Simulation summary

Task: estimate the HSE06+D3(BJ) result for interstitial H near the interface of amorphous Al2O3 on SnO(001) (4.9 Å into the amorphous Al2O3 from interface 2, bonded to 1 O at charge +1, bonded to 2 Al at charge -1) (remark: one site in one model; shallow levels aren't counted).
Answer: sole stable charge state within the SnO band gap 1 e